Mg3WO6 [R-3], F on O's site, site 18f at 0.02 0.2 0.4, in the growth that favours it most
functional: r²SCAN with HSE06 band edges
remark: further charges may be stable
defect formation energy E^f for a mid-gap Fermi level: -0.75 eV

W-Fe-Pt compound WFe4Pt [F-43m], (110)-oriented surface, terminated by a half-occupied layer of Fe, with WFe2Pt beneath
functional: r²SCAN
mean specific surface energy: 2.53 J/m²
mean tensile surface stress averaged over in-plane directions: 2.5 N/m

α-Zr2N2S, (10-10)-oriented surface, terminated by a half-occupied layer of S, with ZrN beneath
functional: r²SCAN
mean of the two principal surface stresses (tension positive): 0.3 N/m

NH4AlF4 [P42/mbc], (102) surface, ending in half a plane of F over HF2, half a plane of F and 3 H
functional: r²SCAN+rVV10
calculated band gap at the surface: 7.10 eV